Calculated properties

TaN (space group P63/mmc), W substituting for Ta (site 1 of 2), 1 in 16 / DFT-PBE / substitution energy: 1.33 eV
AlGa2Li2Ge (space group P1, triclinic), Zn_Ga (site 3 of 4), 1 in 8 / PET-OMAD-S (machine-learned potential) / substitution energy: 0.27 eV
TiHf2C3 (space group P-3m1, trigonal), B_C (next to 3 Hf and 3 Ti), 1 in 12 / PW91 (remark: doubtful: it includes the strain energy of another functional's geometry) / substitution energy: 1.13 eV
Al3NPAs (space group P3m1), Te substituting for P, 1 in 4 / DFT-PBE (remark: doubtful: it includes the strain energy of another functional's geometry) / substitution energy: 1.51 eV
RuLaSi (space group P4/nmm, tetragonal), Fe_Ru, 1 in 8 / DFT-PBEsol / substitution energy: 0.60 eV
ordered AlAs0.5P0.5 (space group P-4m2, tetragonal), Te_P, 1 in 8 / r2SCAN+SOC (remark: doubtful: it includes the strain energy of another functional's geometry) / substitution energy: 1.70 eV
Al5Co2 (space group P63/mmc, hexagonal), Ni_Al (next to 10 Al and 3 Co), 1 in 20 / MACE-MPA-0 (machine-learned potential) / substitution energy: 0.26 eV
NaNO2 (space group Imm2), F substituting for O, 1 in 16 / SevenNet-0 (machine-learned potential) / substitution energy: -0.37 eV
Ni2MnMg3 (space group Fd-3m, cubic), Zn_Mn, 1 in 4 / DFT-PBEsol / substitution energy: -0.37 eV
ordered Ge0.1Si0.9 (space group I-4, tetragonal), B_Si (site 1 of 3), 1 in 27 / DFT-PBEsol / substitution energy: 0.71 eV
AlB2-type titanium diboride (space group P6/mmm, hexagonal), Sc_Ti, 1 in 8 / DFT (r2SCAN) / substitution energy: 0.70 eV
AlGa5P3As3 (space group Pm, monoclinic), Si_As (site 2 of 3), 1 in 6 / r2SCAN+SOC (remark: doubtful: it includes the strain energy of another functional's geometry) / substitution energy: 1.92 eV
4H-silicon carbide (space group P63mc, hexagonal), Al_Si (site 1 of 2), 1 in 16 / r2SCAN+D3(BJ) (remark: doubtful: it includes the strain energy of another functional's geometry) / substitution energy: 1.77 eV
β-Ti3Au (space group Pm-3n), Cu substituting for Au, 1 in 8 / DFT (r2SCAN) / substitution energy: 1.46 eV
Pb3SnTe4 (space group R3m, rhombohedral), Bi_Sn, 1 in 4 / DFT-PBEsol / substitution energy: 0.58 eV
kesterite CZTS, Ga_Sn, 1 in 4 / PET-OMat-S+D3(BJ) (machine-learned potential) / substitution energy: -0.75 eV
WMoSe3Te (space group P3m1), Nb substituting for W, 1 in 4 / PBE+D3(BJ) / substitution energy: -0.82 eV
niobium monocarbide (NbC) (space group I4/mmm, tetragonal), Mo_Nb, under -0.8% of biaxial strain in the (001) plane, 1 in 16 / SevenNet-l3i5 (machine-learned potential) / substitution energy: 1.11 eV
PdTeSe (space group P3m1, trigonal), I_Se, 1 in 9 / PET-MAD-S 1.6 (machine-learned potential) / substitution energy: 0.30 eV
rock-salt tin antimonide (space group Fm-3m, cubic), As_Sn, 1 in 16 / PET-OMAD-S (machine-learned potential) / substitution energy: 0.30 eV
MgS (space group P63mc), Cu substituting for Mg (site 1 of 2), 1 in 16 / r2SCAN+rVV10 (remark: doubtful: it includes the strain energy of another functional's geometry) / substitution energy: 3.70 eV
PtTaHfSe6, S_Se (next to 1 Hf and 2 Ta) in a sheet, 1 in 18 / DFT-PBE / substitution energy: -0.39 eV
wurtzite zinc sulphide, P_S, 1 in 18 / DFT-PBEsol / substitution energy: 2.47 eV
tetragonal LaC2 (space group I4/mmm), B substituting for C, 1 in 16 / rVV10 (remark: doubtful: it includes the strain energy of another functional's geometry) / substitution energy: 0.87 eV
Sb2As2Se3Te3 (space group Cm, monoclinic), Bi_Se (site 1 of 3), 1 in 9 / r2SCAN+D3(BJ) (remark: doubtful: it includes the strain energy of another functional's geometry) / substitution energy: 1.55 eV
ScFe2 (space group Fd-3m), Y substituting for Sc, 1 in 8 / SevenNet-0 (machine-learned potential) / substitution energy: 0.85 eV
zinc-blende CdSe (space group F-43m), Al substituting for Cd, 1 in 16 / PET-OMat-S (machine-learned potential) / substitution energy: -0.26 eV
BaNbO3 (space group P63/mmc), La substituting for Ba (site 1 of 2), 1 in 6 / MACE-MPA-0 (machine-learned potential) / substitution energy: -0.07 eV
Si5C (space group I-4m2), B substituting for C, 1 in 5 / DFT (r2SCAN) (remark: doubtful: it includes the strain energy of another functional's geometry) / substitution energy: -0.59 eV
GaAlAsBi (space group R3m, rhombohedral), Pb_Ga, 1 in 7 / DFT (LDA) / substitution energy: 1.26 eV
Ge4SSe2Te (space group Pm, monoclinic), As_Se (site 1 of 2), 1 in 8 / PET-MAD-S 1.6 (machine-learned potential) (remark: doubtful: it includes the strain energy of another functional's geometry) / substitution energy: 0.89 eV
Ge3SSeTe (space group Cm, monoclinic), P_Se, 1 in 4 / DFT (LDA) (remark: doubtful: it includes the strain energy of another functional's geometry) / substitution energy: 0.65 eV